First-principles data

F6HfV (Fm-3m, cubic), Cl incorporated on the F sublattice, 4.17% Cl substitution; r²SCAN; net spin moment of the cell: 12 μB; largest spin moment on one atom: 2.407 μB
ilmenite-type LiNbO3 (R-3, rhombohedral), Te incorporated on the Nb sublattice, 1 in every 8 substituted; WC; net spin moment of the cell: 1 μB; largest spin moment on one atom: 0.156 μB
high-pressure clinoenstatite (MgSiO3) (C2/c), Cr substituting for Si, 1 in 8; r²SCAN; net spin moment of the cell: 2 μB
Mg2Te7Zn5 (Imm2, orthorhombic), neutral missing Mg atom, 28 atoms/cell; TASK (remark: doubtful); net spin moment of the cell: 0.043 μB
MgTa3Fe8 (Cm), neutral O interstitial, 36-atom cell; HSE06; net spin moment of the cell: 52.16 μB; largest spin moment on one atom: 2.929 μB
RaS3Sr2 (P-3m1, trigonal), neutral missing Ra atom, 24 atoms/cell; PBEsol (remark: doubtful: the moment doesn't fit the electron count, so bands are partly filled on this k-mesh); net spin moment of the cell: 1.641 μB; largest spin moment on one atom: 0.114 μB
B2O6RaSn (R-3, rhombohedral), P incorporated on the O sublattice, 1 in every 18 substituted; r²SCAN+D3(BJ); net spin moment of the cell: 1 μB; largest spin moment on one atom: 0.317 μB
H4Na2NiO10Se2 (P-1, triclinic), Te incorporated on the Se sublattice, 1 in every 4 substituted; PBEsol (remark: doubtful: the cell isn't fully relaxed); net spin moment of the cell: 4 μB; largest spin moment on one atom: 1.587 μB
scheelite-type BaWO4 (I41/a), Na substituting for Ba, 1 in 8; optB88-vdW; net spin moment of the cell: 0.974 μB; largest spin moment on one atom: 0.064 μB
CdPb5S6 (P-3m1, trigonal), neutral Pb on the S site (site 2 of 3), 36 atoms/cell; LDA (remark: doubtful: the moment doesn't fit the electron count, so bands are partly filled on this k-mesh); net spin moment of the cell: 0.676 μB; largest spin moment on one atom: 0.310 μB
Ag2AsCuO4 (P1, triclinic), H incorporated on the O sublattice (site 3 of 4), 1 in every 16 substituted; r²SCAN+rVV10; net spin moment of the cell: 1 μB; largest spin moment on one atom: 0.612 μB
Ge2HfO8Ti (P2, monoclinic), neutral missing Ge atom (site 2 of 2), 24 atoms/cell; SCAN+rVV10; net spin moment of the cell: 4 μB; largest spin moment on one atom: 0.721 μB